Relaxed structures from a DFT study of CH3N(CH3)CH2CHCH2 adsorbed on Al/Cu-terminated θ-CuAl2(101)

They can include metastable forms and reference structures, such as a clean host or a free molecule. Learned potentials proposed many of the starting structures, and made any amorphous part.

A slab (Al48C5Cu24H11N), relaxed in rev-vdW-DF2 with the first 30 atoms held:
89
Lattice="12.0884 0 0 -3.0221 11.6434 0 0 0 22.5" pbc="T T F"
Al 3.979 2.763 6
Al 10.023 2.763 6
Al 0.957 6.644 6
Al 7.001 6.644 6
Al -2.065 10.525 6
Al 3.979 10.525 6
Cu 0 1.254 6.348
Cu 6.044 1.254 6.348
Cu 3.022 5.135 6.348
Cu 9.066 5.135 6.348
Cu 0 9.016 6.348
Cu 6.044 9.016 6.348
Al 0.957 3.626 6.696
Al 7.001 3.626 6.696
Al 3.979 7.507 6.696
Al 10.023 7.507 6.696
Al 0.957 11.388 6.696
Al 7.001 11.388 6.696
Al 2.065 1.235 7.896
Al 8.11 1.235 7.896
Al -0.957 5.116 7.896
Al 5.088 5.116 7.896
Al 2.065 8.997 7.896
Al 8.11 8.997 7.896
Cu 3.022 3.607 8.244
Cu 9.066 3.607 8.244
Cu 0 7.488 8.244
Cu 6.044 7.488 8.244
Cu 3.022 11.369 8.244
Cu 9.066 11.369 8.244
Al 5.06 2.076 8.586
Al 11.116 2.073 8.587
Al 2.046 5.96 8.585
Al 8.081 5.953 8.558
Al -0.992 9.849 8.57
Al 5.085 9.847 8.613
Al 0.99 3.537 9.732
Al 10.018 7.464 9.687
Al 7.011 11.364 9.749
Al 7.006 3.562 9.751
Al 3.986 7.445 9.761
Al 0.969 11.318 9.753
Cu 3.01 2.022 10.142
Cu 9.04 2.039 10.125
Cu 6.01 5.922 10.133
Cu 3.018 9.801 10.146
Cu -0.008 5.916 10.162
Cu 9.013 9.817 10.18
Al 0.943 0.484 10.518
Al 6.991 0.503 10.491
Al 10.077 4.298 10.508
Al 3.996 4.35 10.502
Al 1.006 8.226 10.496
Al 6.999 8.268 10.501
Al 8.075 5.823 11.497
Al -0.956 9.755 11.504
Al 2.047 5.853 11.612
Al 11.049 1.942 11.701
Al 5.031 1.995 11.657
Al 5.027 9.779 11.692
Cu 9.133 8.111 11.949
Cu 3.05 0.403 12.03
Cu 9.023 0.45 12.012
Cu 0.057 4.235 11.965
Cu 6.07 4.309 12.032
Cu 3.049 8.176 12.043
Al 1.658 2.459 12.341
Al 7.69 2.513 12.343
Al -1.328 6.369 12.26
Al 4.681 6.38 12.339
Al 1.675 10.262 12.338
Al 7.701 10.395 12.335
C 8.969 8.305 13.956
C 8.538 9.756 14.076
H -2.681 10.429 14.204
N -1.271 6.61 14.337
H 8.14 7.644 14.256
H 0.746 7.267 14.432
H 8.951 5.598 14.525
H -1.065 8.702 14.452
H 10.395 4.552 14.625
H 0.513 5.507 14.641
C -1.842 7.957 14.69
C 9.976 5.526 14.914
C 0.105 6.497 14.885
H 7.831 9.941 14.906
H -1.983 7.962 15.793
H 9.96 5.614 16.013
H 0.086 6.63 15.98

A slab (Al48C5Cu24H11N), relaxed in rev-vdW-DF2 with the first 30 atoms held:
89
Lattice="12.0884 0 0 -3.0221 11.6434 0 0 0 22.5" pbc="T T F"
Al 3.979 2.763 6
Al 10.023 2.763 6
Al 0.957 6.644 6
Al 7.001 6.644 6
Al -2.065 10.525 6
Al 3.979 10.525 6
Cu 0 1.254 6.348
Cu 6.044 1.254 6.348
Cu 3.022 5.135 6.348
Cu 9.066 5.135 6.348
Cu 0 9.016 6.348
Cu 6.044 9.016 6.348
Al 0.957 3.626 6.696
Al 7.001 3.626 6.696
Al 3.979 7.507 6.696
Al 10.023 7.507 6.696
Al 0.957 11.388 6.696
Al 7.001 11.388 6.696
Al 2.065 1.235 7.896
Al 8.11 1.235 7.896
Al -0.957 5.116 7.896
Al 5.088 5.116 7.896
Al 2.065 8.997 7.896
Al 8.11 8.997 7.896
Cu 3.022 3.607 8.244
Cu 9.066 3.607 8.244
Cu 0 7.488 8.244
Cu 6.044 7.488 8.244
Cu 3.022 11.369 8.244
Cu 9.066 11.369 8.244
Al 5.065 2.079 8.587
Al 11.107 2.072 8.579
Al 2.025 5.96 8.59
Al 8.09 5.954 8.574
Al 5.074 9.845 8.6
Al -0.99 9.854 8.562
Al 0.984 3.546 9.725
Al 10.027 7.468 9.687
Al 0.969 11.327 9.741
Al 7.008 11.355 9.744
Al 7.013 3.556 9.762
Al 3.982 7.437 9.755
Cu 3.007 2.026 10.137
Cu 9.036 2.023 10.128
Cu 6.009 5.916 10.134
Cu 3.011 9.796 10.143
Cu -0.043 5.931 10.198
Cu 9.015 9.823 10.177
Al 0.944 0.492 10.512
Al 6.993 0.494 10.489
Al 10.061 4.273 10.479
Al 3.988 4.352 10.499
Al 0.992 8.229 10.502
Al 7.03 8.251 10.497
Al 8.042 5.837 11.535
Al -0.941 9.79 11.485
Al 2.03 5.846 11.615
Al 11.047 1.928 11.695
Al 5.026 1.985 11.656
Al 5.027 9.761 11.658
Cu 3.048 0.412 12.028
Cu 9.028 0.43 12.017
Cu 0.051 4.216 11.954
Cu 6.058 4.293 12.032
Cu 3.048 8.17 12.035
Cu 9.23 8.157 11.964
Al 1.657 2.459 12.339
Al 7.679 2.488 12.345
Al -1.482 6.21 12.288
Al 4.663 6.36 12.339
Al 1.675 10.27 12.323
Al 7.665 10.335 12.331
C 9.513 8.586 13.932
H -1.674 9.186 14.13
C 8.274 9.445 14.083
H 0.067 7.834 14.229
N -1.472 6.36 14.359
H 7.394 8.851 14.386
H 0.633 6.169 14.52
H 8.568 6.777 14.612
H -0.895 4.351 14.704
H 9.429 4.636 14.696
C 9.522 7.312 14.749
C -0.147 6.901 14.769
H 8.402 10.267 14.811
C 10.399 5.044 15.014
H 9.643 7.514 15.835
H -0.142 7.093 15.855
H 10.411 5.16 16.11

A slab (Al48C5Cu24H11N), relaxed in rev-vdW-DF2 with the first 30 atoms held:
89
Lattice="12.0884 0 0 -3.0221 11.6434 0 0 0 22.5" pbc="T T F"
Al 3.979 2.763 6
Al 10.023 2.763 6
Al 0.957 6.644 6
Al 7.001 6.644 6
Al -2.065 10.525 6
Al 3.979 10.525 6
Cu 0 1.254 6.348
Cu 6.044 1.254 6.348
Cu 3.022 5.135 6.348
Cu 9.066 5.135 6.348
Cu 0 9.016 6.348
Cu 6.044 9.016 6.348
Al 0.957 3.626 6.696
Al 7.001 3.626 6.696
Al 3.979 7.507 6.696
Al 10.023 7.507 6.696
Al 0.957 11.388 6.696
Al 7.001 11.388 6.696
Al 2.065 1.235 7.896
Al 8.11 1.235 7.896
Al -0.957 5.116 7.896
Al 5.088 5.116 7.896
Al 2.065 8.997 7.896
Al 8.11 8.997 7.896
Cu 3.022 3.607 8.244
Cu 9.066 3.607 8.244
Cu 0 7.488 8.244
Cu 6.044 7.488 8.244
Cu 3.022 11.369 8.244
Cu 9.066 11.369 8.244
Al 5.063 2.077 8.578
Al 11.113 2.079 8.584
Al 2.05 5.952 8.582
Al 8.07 5.961 8.59
Al -0.975 9.845 8.608
Al 5.057 9.85 8.576
Al 7.022 3.545 9.732
Al 3.995 7.458 9.687
Al 7.015 11.329 9.736
Al 0.966 3.554 9.758
Al 10.025 7.437 9.757
Al 0.967 11.36 9.752
Cu 2.99 2.027 10.129
Cu 9.05 2.026 10.136
Cu -0.023 5.922 10.142
Cu 9.037 9.791 10.15
Cu 6.013 5.923 10.185
Cu 2.962 9.827 10.163
Al 0.945 0.493 10.49
Al 6.993 0.47 10.525
Al 4.004 4.287 10.489
Al 10.037 4.354 10.497
Al 6.981 8.246 10.523
Al 0.972 8.26 10.495
Al 2.035 5.853 11.542
Al 11.074 1.992 11.65
Al 8.069 5.841 11.618
Al 5.032 9.76 11.584
Al 5.003 1.926 11.687
Al -1.042 9.757 11.673
Cu 3.158 8.133 11.924
Cu 2.98 0.429 12.018
Cu 9.09 0.407 12.016
Cu 6.074 4.218 11.969
Cu 0.023 4.304 12.029
Cu 9.068 8.161 12.033
Al 1.641 2.501 12.341
Al 7.698 2.462 12.331
Al 4.633 6.251 12.296
Al -1.386 6.364 12.338
Al 7.696 10.26 12.319
Al 1.567 10.299 12.359
C 3.876 9.059 13.648
H 4.44 10.024 13.609
C 2.45 9.483 14.023
N 4.708 6.704 14.352
H 5.799 8.485 14.387
H 1.815 8.645 14.351
H 2.592 6.581 14.506
H 6.812 6.5 14.557
C 4.747 8.197 14.557
H 3.456 5.045 14.79
H 2.436 10.245 14.827
H 5.878 5.01 14.865
C 3.481 6.13 14.964
C 5.896 6.099 15.012
H 4.519 8.378 15.628
H 3.48 6.331 16.049
H 5.887 6.331 16.09

A slab (Al48C5Cu24H11N), relaxed in rev-vdW-DF2 with the first 30 atoms held:
89
Lattice="12.0884 0 0 -3.0221 11.6434 0 0 0 22.5" pbc="T T F"
Al 3.979 2.763 6
Al 10.023 2.763 6
Al 0.957 6.644 6
Al 7.001 6.644 6
Al -2.065 10.525 6
Al 3.979 10.525 6
Cu 0 1.254 6.348
Cu 6.044 1.254 6.348
Cu 3.022 5.135 6.348
Cu 9.066 5.135 6.348
Cu 0 9.016 6.348
Cu 6.044 9.016 6.348
Al 0.957 3.626 6.696
Al 7.001 3.626 6.696
Al 3.979 7.507 6.696
Al 10.023 7.507 6.696
Al 0.957 11.388 6.696
Al 7.001 11.388 6.696
Al 2.065 1.235 7.896
Al 8.11 1.235 7.896
Al -0.957 5.116 7.896
Al 5.088 5.116 7.896
Al 2.065 8.997 7.896
Al 8.11 8.997 7.896
Cu 3.022 3.607 8.244
Cu 9.066 3.607 8.244
Cu 0 7.488 8.244
Cu 6.044 7.488 8.244
Cu 3.022 11.369 8.244
Cu 9.066 11.369 8.244
Al 5.063 2.078 8.576
Al 11.101 2.076 8.584
Al 2.069 5.978 8.63
Al 8.064 5.954 8.584
Al -1.001 9.832 8.601
Al 5.058 9.854 8.582
Al 7.017 3.546 9.714
Al 0.951 3.566 9.745
Al 10 7.437 9.75
Al 4.048 7.496 9.721
Al 7.002 11.341 9.735
Al 0.94 11.365 9.7
Cu 2.984 2.04 10.132
Cu 9.037 2.022 10.133
Cu -0.045 5.911 10.141
Cu 9.005 9.796 10.137
Cu 6.023 5.926 10.169
Cu 3.005 9.825 10.207
Al 0.935 0.515 10.488
Al 4.021 4.313 10.493
Al 10.002 4.353 10.499
Al 0.733 8.355 10.459
Al 7.025 0.43 10.558
Al 6.865 8.327 10.565
Al 5.027 1.931 11.64
Al 8.052 5.868 11.615
Al 11.057 1.975 11.66
Al 1.945 5.697 11.664
Cu 2.732 7.995 11.737
Al -1.092 9.854 11.732
Cu 9.081 0.415 12.032
Cu 3.001 0.453 12.015
Cu 6.068 4.236 11.96
Cu -0.059 4.27 12.04
Cu 9.048 8.19 12.024
Al 4.919 9.734 11.997
Al 4.64 6.409 12.242
Al 1.641 2.53 12.34
Al 7.725 2.506 12.314
Al -1.405 6.383 12.327
Al 7.736 10.336 12.305
Al 1.713 10.421 12.276
C 5.112 7.486 13.896
H 6.217 7.5 13.894
C 4.561 8.937 13.883
H 2.581 8.07 14.073
H 3.918 11.523 14.203
N 2.302 10.14 14.28
C 3.161 8.921 14.486
H 5.209 9.557 14.536
H 5.361 0.579 14.664
H 0.527 9.052 14.711
H 4.812 6.94 14.813
C 2.999 11.352 14.78
H 0.39 10.826 14.898
C 1.045 9.958 15.057
H 3.216 8.758 15.585
H 3.254 11.22 15.847
H 1.283 9.858 16.129
